adsorbed NO on Cu(111) / r2SCAN+rVV10//rev-vdW-DF2 (remark: the same calculation in rev-vdW-DF2 missed its lab check on binding energies) / Gibbs free energy change on adsorption (harmonic) at 200 °C and 10 Pa: -0.12 eV / Gibbs free energy change on adsorption (harmonic) at 300 °C and 10 Pa: 0.12 eV / Gibbs free energy change on adsorption (harmonic) at 400 °C and 10 Pa: 0.36 eV
surface-bound SiHCl₃ on silicon-terminated NiSi₂(111) / r2SCAN+rVV10//rev-vdW-DF2 (remark: the same calculation in rev-vdW-DF2 missed its lab check on binding energies) / Gibbs free energy change on adsorption (harmonic) at 200 °C and 10 Pa: 0.78 eV / Gibbs free energy change on adsorption (harmonic) at 300 °C and 10 Pa: 1.02 eV / Gibbs free energy change on adsorption (harmonic) at 400 °C and 10 Pa: 1.25 eV
CH₃NH₂ on Si-terminated RhSi(011) in the MnP structure, indexed with b < a < c / r2SCAN+rVV10//rev-vdW-DF2 (remark: the same calculation in rev-vdW-DF2 missed its lab check on binding energies) / Gibbs free energy change on adsorption (harmonic) at 200 °C and 10 Pa: -0.35 eV / Gibbs free energy change on adsorption (harmonic) at 300 °C and 10 Pa: -0.11 eV / Gibbs free energy change on adsorption (harmonic) at 400 °C and 10 Pa: 0.14 eV
surface-bound CH₃F on aluminum-terminated Al₃Ta(110) / rev-vdW-DF2 (remark: this method missed its lab check on binding energies) / Gibbs free energy change on adsorption (harmonic) at 200 °C and 10 Pa: 0.76 eV / Gibbs free energy change on adsorption (harmonic) at 300 °C and 10 Pa: 0.96 eV / Gibbs free energy change on adsorption (harmonic) at 400 °C and 10 Pa: 1.15 eV